First-principles data

1. lone Mo adatom on the Pb-alloyed Al(111) surface, with Pb in 25% of top-layer sites: r2SCAN+rVV10 (remark: this method missed its lab check on metal adatoms; functionals disagree on its spin; the added element's arrangement is assumed; one such structure, met by chance) E_ads relative to the isolated atom, incorporated or surface-restructured configuration -6.438 eV